DFT results

When hexagonal Cu$_{5}$In (P-62m, No. 189) is calculated with LDA (VWN), the electronic density of states near the Fermi level (within about 0.4 eV) is 0.301 states/eV per atom.
We ran rev-vdW-DF2 on Hf2Zr2CN2 (I-4m2) (1 + 1 superlattice) and found that its electronic density of states near the Fermi level (within about 0.4 eV) is 0.524 states/eV per atom.
When trigonal S$_{4}$Se$_{3}$Sn$_{4}$Te (P3m1, No. 156) is calculated with r2SCAN+rVV10, the electronic density of states near the Fermi level (within about 0.4 eV) is 0.158 states/eV per atom.
When tetragonal SSeZn$_{2}$ (P4/mmm, No. 123) (superlattice with a 1 + 1 repeat) is calculated with WC, the electronic density of states near the Fermi level (within about 0.4 eV) is 0.314 states/eV per atom.
When tetragonal Ni$_{2}$Ta$_{3}$ (I4/mmm, No. 139) is calculated with DFT (PBEsol), the electronic density of states near the Fermi level (within about 0.4 eV) is 0.799 states/eV per atom.
We ran TM on B2 VRu (Pm-3m) and found that its electronic density of states near the Fermi level (within about 0.4 eV) is 1.578 states/eV per atom.
We ran r2SCAN meta-GGA on tetragonal CuHf$_{2}$Pd (P4mm, No. 99) (superlattice with a 1 + 1 repeat) and found that its electronic density of states near the Fermi level (within about 0.4 eV) is 0.500 states/eV per atom.
We ran DFT-LDA on tetragonal Au$_{3}$Hf$_{2}$Rh (P4mm, No. 99) and found that its electronic density of states near the Fermi level (within about 0.4 eV) is 0.449 states/eV per atom.